First-principles data

compound, symmetry, system, theory, remark, result
SnSi2Ge3, "I-4m2, tetragonal", +1.5% (001) biaxial strain, GGA-PBEsol, -, lowest optical phonon at the zone centre (negative if imaginary) 64.14 cm⁻¹
TeMoO6, "P4/mmm, tetragonal", -, GGA-PBE, -, volume 13.8 Å³/atom
WSSe, "P-3m1, trigonal", -, SCAN, doubtful: it includes the strain energy of another functional's geometry, energy relative to the P-6m2 order -2.006 meV/atom
LuSiGeNbO8, "I-4m2, tetragonal", under 8 GPa, GGA-PBE, -, lattice constant a 6.642 Å; lattice constant c 6.069 Å; density 6.159 g/cm³; mean distance to the nearest neighbour 1.757 Å; shortest distance from Si to its first shell of neighbours 1.628 Å; longest distance from Si to its first shell of neighbours 1.628 Å
HfZr2NbN4, "Cmmm, orthorhombic", +0.75% (001) biaxial strain, PET-OMAD-S (machine-learned potential), -, "energy relative to the unstrained cell 1.926 meV/atom; mean in-plane stress, positive in tension 3.559 GPa"
CsHgAs3O6, "R3, rhombohedral", -1% (0001) biaxial strain, HSE06@PBE, -, computed band gap 2.84 eV
CdZn5STe5, P3m1, -, SevenNet-l3i5 (machine-learned potential), -, elastic constant C44 15.22 GPa
In3Ga2As2Sb3, "R3m, rhombohedral", -, GGA-PBE, -, volume 31.4 Å³/atom
Li4SrSe2I2, "P4/mmm, tetragonal", -, PET-OMat-S (machine-learned potential), -, elastic constant C44 7.77 GPa; Poisson's ratio (Hill average) 0.284; longitudinal speed of sound in a polycrystal 3.293 km/s; transverse speed of sound in a polycrystal 1.810 km/s; elastic Debye temperature 196.2 K
MgZnHf2O6, "R3, rhombohedral", -1.6% (0001) biaxial strain, r²SCAN, -, computed smallest direct gap 5.306 eV
Ca3P2, P-3m1, -2% uniaxial strain along [11-20], GLLB-SC, -, computed band gap 2.55 eV
MnZrO3, "R3c, rhombohedral", -, DFT-LDA, -, volume 11.5 Å³/atom
Ga6As2PSb3, P31m, -, r²SCAN, -, energy of formation -0.29 eV/atom
ReCoCuPb, F-43m, -, r²SCAN, -, net moment 0.76 μB/atom
KH2PO3S, "Cm, monoclinic", +1% (010) biaxial strain, optB88-vdW, -, mean electron mass 0.46 m_e
AlB4N5, "R3m, rhombohedral", -, PET-MAD-S 1.6 (machine-learned potential), -, shear modulus (Hill average) 241.2 GPa; Young's modulus (Hill average) 574.9 GPa; elastic constant C11 673.8 GPa; elastic constant C12 130.8 GPa; elastic constant C13 80.59 GPa; elastic constant C33 876.3 GPa
HfSi5N8, "Pm, monoclinic", -, AM05, -, mean electron mass 0.92 m_e
δ′-dititanium nitride, "I4_1/amd, tetragonal", "-1.5% (100) biaxial strain, out-of-plane dimension fixed", GGA-PBEsol, -, computed band gap 0.00 eV
WTi3O8, P2/m, at 5 GPa, GGA-PBEsol, -, volume 10.4 Å³/atom
ordered GaTe0.25Se0.75, "P3m1, trigonal", +2.4% uniaxial strain parallel to [11-20], PBE+D3(BJ), -, lowest optical phonon at the zone centre (negative if imaginary) 18.08 cm⁻¹
Ta2O5 (tantalum pentoxide), "Cmmm, orthorhombic", "+3% (001) biaxial strain, out-of-plane dimension fixed", SCAN, -, hole mass (harmonic mean over directions) 2.304 m_e
BaSiSO6, "F-43m, cubic", -, r²SCAN, without LO-TO splitting, top optical phonon 691 cm-1
Sc3InAl3N7, "I4mm, tetragonal", +6.75% [110]/[001] shear strain, PET-OMat-S+D3(BJ) (machine-learned potential), -, energy relative to the unstrained cell 24.14 meV/atom; shear stress 11.22 GPa
ordered W0.5Mo0.5Te2, -, two-dimensional (2D) nanosheet, HSE03, -, computed band gap 1.50 eV